DFT results

[r2SCAN + T-matrix and Boltzmann transport] w-AlN, point defect Zn_Al, BTE-RTA, T = 300 K, q = -1, n_def = 1e20 cm⁻³, carrier-phonon scattering not included (remark: this method missed its lab check on dopants that give free carriers; the defect's scattering is probably a little low): ν at 50% cumulative κL = 3.3 THz, phonon mean free path ℓ at which the normalised accumulated κ is 50% = 420 nm
[r2SCAN + T-matrix and Boltzmann transport] zinc-blende InAs [F-43m], Ti on In's site, charge +1, no free-carrier scattering, 1e20 defects/cm³, 300 K, relaxation-time approximation (remark: this method missed its lab check on dopants that give free carriers; the defect's scattering is probably a little low; the host's gap nearly or wholly closes in this functional): ν at 50% cumulative κL = 0.97 THz, phonon mean free path ℓ at which the normalised accumulated κ is 50% = 320 nm
[HSE06 (partly with r2SCAN force constants) + T-matrix and Boltzmann transport] cubic BAs [F-43m], S on As's site, charge +1, no free-carrier scattering, 1e20 defects/cm³, 300 K, relaxation-time approximation (remark: the same calculation in r2SCAN missed its lab check on dopants that give free carriers): ν at 50% cumulative κL = 3.9 THz, phonon mean free path ℓ at which the normalised accumulated κ is 50% = 400 nm
[PBEsol (partly with r2SCAN force constants) + T-matrix and Boltzmann transport] bixbyite In2O3 [Ia-3], point defect W_In, In site with C2 symmetry, charge state +3, free-carrier scattering neglected, defect concentration 1 × 10²⁰ cm⁻³, at 300 K, within the RTA (remark: the same calculation in r2SCAN missed its lab check on dopants that give free carriers; the defect's scattering is probably a little low): ν at 50% cumulative κL = 1.2 THz, phonon mean free path ℓ at which the normalised accumulated κ is 50% = 180 nm